Calculated properties

According to HSE06 hybrid DFT, the Mn_Ga defect in gallium antimonide (most stable configuration of each charge state) (remark: not checked against measurements) has a relaxation volume for q = -1, EF at the VBM of 5.2 Å³, a charge-state -1 relaxation volume, Fermi level pinned to the conduction band edge of -19.3 Å³, a change in formation energy per unit tensile biaxial strain in the (001) plane for charge state -1 with the Fermi level at the valence band maximum of -20 meV/% and a strain derivative of the defect formation energy under uniaxial tension along [110], charge state -1, Fermi level at the VBM of -10 meV/%. According to DD-r²SCAN, In on Si's site next to S on Si's site in diamond cubic Si (space group Fd-3m) (in its lowest form at each charge) has a relaxation volume in charge state 0 of 9.9 Å³, a dE_f/dε for biaxial strain in the (001) plane, tension positive, q = 0 of -78 meV/%, a rate of change of the formation energy with uniaxial-stress tensile strain along [110], q = 0, lowest value over orientations of -55 meV/% and a strain derivative of the defect formation energy for uniaxial stress along [110] (tensile strain positive), charge state 0, maximum over defect orientations of -18 meV/%. At the r²SCAN (VASP) level, substitutional Ca solute on the Cd site at the (0001) deformation fault (I2) in hexagonal cadmium selenide (space group P63mc) (in the q = 0 charge state) shows a ΔV_rel at a site remote from the fault plane of 11.9 Å³. At the RPBE level, the Ni_Zr defect in rock-salt zirconium nitride (remark: not checked against measurements) shows a defect relaxation volume of -0.4 Å³, a slope of the defect formation energy versus biaxial strain in the (001) plane (tensile positive) of 10 meV/% and a dE_f/dε (uniaxial stress ∥ [100], tensile ε > 0) of 4 meV/%. According to HSEsol, the P_C-Be_Si associate in 4H-silicon carbide (most stable configuration of each charge state) (remark: not checked against measurements) has a relaxation volume for q = -1, EF at the VBM of 8.9 Å³, a charge-state -1 relaxation volume, Fermi level pinned to the conduction band edge of 8.6 Å³, a change in formation energy per unit tensile biaxial strain in the (001) plane for charge state -1 with the Fermi level at the valence band maximum of -201 meV/%, a dE_f/dε for uniaxial stress ∥ [100] (ε > 0 in tension, q = -1, EF = E_VBM, min. over orientations) of -84 meV/% and a max ∂E_form/∂ε for [100] uniaxial stress, tension positive, maximum taken over orientations, charge state q = -1, εF = VBM of -76 meV/%. According to DD-r²SCAN, Mg on Zr's site next to Y on Zr's site in monoclinic ZrO2 (space group P21/c) (in its lowest form at each charge) (remark: not checked against measurements) has a relaxation volume in charge state 0 of 7.4 Å³. At the HSE06 hybrid DFT level, the In_i defect in cubic yttrium oxide (space group Ia-3) (in the lowest-energy configuration along its migration path) (remark: not checked against measurements) shows a relaxation volume for q = +3, EF at the VBM of 11.5 Å³ and a charge-state +3 relaxation volume, Fermi level pinned to the conduction band edge of 25.5 Å³. According to r2SCAN meta-GGA, Cl on O's site next to Ge on Al's site in α-Al2O3 (space group R-3c) (in its lowest form at each charge) (remark: not checked against measurements) has a relaxation volume in charge state 0 of 22.1 Å³, a dE_f/dε for biaxial strain in the (001) plane, tension positive, q = 0 of -636 meV/%, a rate of change of the formation energy with uniaxial-stress tensile strain along [100], q = 0, lowest value over orientations of -248 meV/% and a strain derivative of the defect formation energy for uniaxial stress along [100] (tensile strain positive), charge state 0, maximum over defect orientations of -193 meV/%. At the HSEsol level, the O_N-Al_Si associate in sinoite (disilicon dinitride oxide) (most stable configuration of each charge state) (remark: not checked against measurements) shows a relaxation volume in charge state 0 of 2.9 Å³, a dE_f/dε for biaxial strain in the (001) plane, tension positive, q = 0 of -53 meV/% and a dE_f/dε (uniaxial stress ∥ [100], tensile ε > 0, q = 0) of -38 meV/%. According to DD-r²SCAN, the N_C-Al_C associate in cubic diamond (carbon) (most stable configuration of each charge state) has a relaxation volume for q = -1, EF at the VBM of 11.4 Å³, a charge-state -1 relaxation volume, Fermi level pinned to the conduction band edge of 10.5 Å³, a lowest (most negative or least positive) strain derivative of the formation energy among defect orientations, (001) biaxial tension, charge state -1, Fermi level at the valence band maximum of -655 meV/%, a maximum dE_f/dε over defect orientations for biaxial tensile strain in the (001) plane, q = -1, EF at the VBM of -474 meV/%, a dE_f/dε for uniaxial stress ∥ [110] (ε > 0 in tension, q = -1, EF = E_VBM, min. over orientations) of -405 meV/% and a max ∂E_form/∂ε for [110] uniaxial stress, tension positive, maximum taken over orientations, charge state q = -1, εF = VBM of -221 meV/%. According to DD-r²SCAN, the Sr_Hf-C_O associate in HZO (space group Pc) (ordered phase of the alloy, minimum-energy defect configuration at each q) (remark: not checked against measurements) has a relaxation volume for q = -1, EF at the VBM of 16.8 Å³ and a charge-state -1 relaxation volume, Fermi level pinned to the conduction band edge of 14.7 Å³. At the r2SCAN meta-GGA level, C bound to the Si vacancy in hexagonal niobium disilicide (space group P6222) (C at a site neighboring 3 Si) (remark: rough, from a coarse k-mesh) shows a defect relaxation volume of -0.7 Å³. According to r2SCAN meta-GGA, the S_O-Fe_Ga associate in β-gallium oxide (most stable configuration of each charge state) (remark: not checked against measurements) has a relaxation volume for q = -1, EF at the VBM of 15.4 Å³ and a charge-state -1 relaxation volume, Fermi level pinned to the conduction band edge of 8.2 Å³. According to DD-r²SCAN, the Mg_Ga-Cd_Ga associate in gallium phosphide (most stable configuration of each charge state) (remark: not checked against measurements) has a relaxation volume for q = -1, EF at the VBM of 16.2 Å³, a charge-state -1 relaxation volume, Fermi level pinned to the conduction band edge of 19.0 Å³, a lowest (most negative or least positive) strain derivative of the formation energy among defect orientations, (001) biaxial tension, charge state -1, Fermi level at the valence band maximum of -129 meV/%, a maximum dE_f/dε over defect orientations for biaxial tensile strain in the (001) plane, q = -1, EF at the VBM of -57 meV/%, a dE_f/dε for uniaxial stress ∥ [110] (ε > 0 in tension, q = -1, EF = E_VBM, min. over orientations) of -73 meV/% and a max ∂E_form/∂ε for [110] uniaxial stress, tension positive, maximum taken over orientations, charge state q = -1, εF = VBM of 17 meV/%. According to r2SCAN meta-GGA, the Si_Al-Ca_Al associate in aluminum nitride (most stable configuration of each charge state) (remark: not checked against measurements) has a relaxation volume in charge state 0 of 8.7 Å³, a dE_f/dε for biaxial strain in the (001) plane, tension positive, q = 0 of -223 meV/%, a rate of change of the formation energy with uniaxial-stress tensile strain along [100], q = 0, lowest value over orientations of -102 meV/% and a strain derivative of the defect formation energy for uniaxial stress along [100] (tensile strain positive), charge state 0, maximum over defect orientations of -68 meV/%. At the r2SCAN meta-GGA level, the Zn_Ga-Mn_Ga associate in gallium nitride (most stable configuration of each charge state) (remark: not checked against measurements) shows a relaxation volume for q = -1, EF at the VBM of 2.8 Å³, a charge-state -1 relaxation volume, Fermi level pinned to the conduction band edge of -2.9 Å³, a change in formation energy per unit tensile biaxial strain in the (001) plane for charge state -1 with the Fermi level at the valence band maximum of -45 meV/%, a dE_f/dε for uniaxial stress ∥ [100] (ε > 0 in tension, q = -1, EF = E_VBM, min. over orientations) of -35 meV/% and a max ∂E_form/∂ε for [100] uniaxial stress, tension positive, maximum taken over orientations, charge state q = -1, εF = VBM of -5 meV/%. According to DD-r²SCAN, the Sc_Hf-Lu_Hf associate in monoclinic hafnium oxide (space group P21/c) (most stable configuration of each charge state) (remark: the pair may not be bound; not checked against measurements) has a relaxation volume for q = -2, EF at the VBM of 7.8 Å³, a charge-state -2 relaxation volume, Fermi level pinned to the conduction band edge of 5.3 Å³, a change in formation energy per unit tensile biaxial strain in the (001) plane for charge state -2 with the Fermi level at the valence band maximum of -163 meV/% and a strain derivative of the defect formation energy under uniaxial tension along [100], charge state -2, Fermi level at the VBM of -126 meV/%. According to DD-r²SCAN, W on In's site in zinc-blende InP (space group F-43m) (in its lowest form at each charge) has a relaxation volume in charge state 0 of -9.7 Å³, a dE_f/dε for biaxial strain in the (001) plane, tension positive, q = 0 of 39 meV/% and a dE_f/dε (uniaxial stress ∥ [110], tensile ε > 0, q = 0) of 19 meV/%. At the r2SCAN meta-GGA level, the V_O-Si_Hf associate in hafnon (hafnium silicate) (most stable configuration of each charge state) (remark: not checked against measurements) shows a relaxation volume for q = -1, EF at the VBM of -0.8 Å³ and a charge-state -1 relaxation volume, Fermi level pinned to the conduction band edge of -4.8 Å³. At the DFT (PBEsol) level, the Ga_i defect in aluminum arsenide (in the lowest-energy configuration along its migration path) (remark: not checked against measurements) shows a relaxation volume for q = +1, EF at the VBM of 14.7 Å³ and a charge-state +1 relaxation volume, Fermi level pinned to the conduction band edge of 11.0 Å³. According to r2SCAN meta-GGA, Y on Ca's site next to interstitial F in CaF2 (space group Fm-3m) (in its lowest form at each charge) (remark: not checked against measurements) has a relaxation volume in charge state 0 of 3.9 Å³, a biaxial strain coefficient of the defect formation energy ((001) plane, tensile positive), lowest value over all orientations, charge state 0 of -35 meV/%, an upper bound over defect orientations of the formation energy change per unit tensile biaxial strain in the (001) plane, defect charge 0 of -30 meV/%, a rate of change of the formation energy with uniaxial-stress tensile strain along [110], q = 0, lowest value over orientations of -9 meV/% and a strain derivative of the defect formation energy for uniaxial stress along [110] (tensile strain positive), charge state 0, maximum over defect orientations of -8 meV/%. According to r2SCAN meta-GGA, Cl bound to the Ti vacancy in orthorhombic titanium disilicide (space group Cmcm) (Cl at a site neighboring 8 Si) (remark: rough, from a coarse k-mesh) has a defect relaxation volume of 13.6 Å³. At the DFT (PBEsol) level, the He_i defect in cubic boron nitride (space group F-43m) (in the lowest-energy configuration along its migration path) (remark: not checked against measurements) shows a relaxation volume in charge state 0 of 4.0 Å³. At the HSE06 hybrid DFT level, the O_i-S_Ge associate in germanium (most stable configuration of each charge state) shows a relaxation volume for q = +2, EF at the VBM of 16.2 Å³, a charge-state +2 relaxation volume, Fermi level pinned to the conduction band edge of 32.6 Å³, a lowest (most negative or least positive) strain derivative of the formation energy among defect orientations, (001) biaxial tension, charge state +2, Fermi level at the valence band maximum of -98 meV/%, a maximum dE_f/dε over defect orientations for biaxial tensile strain in the (001) plane, q = +2, EF at the VBM of -94 meV/%, a dE_f/dε for uniaxial stress ∥ [110] (ε > 0 in tension, q = +2, EF = E_VBM, min. over orientations) of -86 meV/% and a max ∂E_form/∂ε for [110] uniaxial stress, tension positive, maximum taken over orientations, charge state q = +2, εF = VBM of -6 meV/%.